First-principles data

With r²SCAN, we obtain for a substitutional lithium atom in diamond (carbon) (net spin 3 μB at charge 0 and 2 μB at charge -1) (remark: the spin is unsure) a configuration-coordinate difference ΔQ between the q = 0 and q = -1 equilibrium geometries of 0.48 amu^½ Å and a max. atomic displacement, 0/-1 of 0.11 angstrom. With transition-state theory with Eckart tunneling on CCSD(T)//ωB97X-D3(BJ), we obtain for the gas-phase protolysis GaF3 + PH3 → Ga(PH2)F2 + HF (remark: the same calculation in ωB97M-V missed its lab check on rates; its basis overbinds saddles with such heavy atoms, so the barrier is probably too low) a decadic logarithm of the reaction rate constant in cm³ per molecule per second at 100 °C in the high-pressure limit of -19.4, a decadic logarithm of the reaction rate constant in cm³ per molecule per second at 200 °C in the high-pressure limit of -18.1, a decadic logarithm of the reaction rate constant in cm³ per molecule per second at 300 °C in the high-pressure limit of -17.2 and a decadic logarithm of the reaction rate constant in cm³ per molecule per second at 400 °C in the high-pressure limit of -16.5. With RPBE on r2SCAN geometries, we obtain for Mn migration by the vacancy mechanism in HfC (Fm-3m) (on Hf's site, paired with a vacancy of Hf) (remark: the same calculation in r2SCAN missed its lab check; a lower path may be missing) an activation energy of diffusion at a fixed vacancy concentration of 3.49 eV. With HISS, we obtain for Al on Ga's site next to a vacancy of Ga in wurtzite GaN (P63mc) (net spin 2 μB at charge +1 and 3 μB at charge 0, in a metastable form at charge +1) (remark: may be a broken-symmetry spin state; the spin is unsure; the carrier changes its orbital on the way; such barriers missed their lab check, and real ones can be far lower) an Eb,p (classical, CC diagram, q = 0 before capture) of 0.09 eV and a Marcus barrier height for hole trapping at the defect with charge 0 of 0.12 eV.